DFT-r2SCAN run on La₂Ca₂O₅ (No. 147) finished: theoretical band gap = 3.8 eV
DFT-r2SCAN run on GaCoCr₂ (No. 156) finished: theoretical band gap = 0.0 eV
r2SCAN+rVV10 run on MoAu₂Pd₂Te₅ (No. 12) finished: theoretical band gap = 0.0 eV
DFT-HSE06 run on CaSi₂B₂O₈ (No. 2) finished: theoretical band gap = 8.0 eV
DFT-HSE06 run on TcNdAsO (No. 129) (remark: 4f levels left out) finished: theoretical band gap = 0.0 eV
DFT-r2SCAN run on W₂NdO₇ (No. 63) (remark: 4f levels left out) finished: theoretical band gap = 0.0 eV
DFT-HSE06 run on OsMg₂TlO₆ (No. 148) finished: theoretical band gap = 2.3 eV
DFT-r2SCAN run on SrAgNbO4 (Cccm) finished: theoretical band gap = 1.5 eV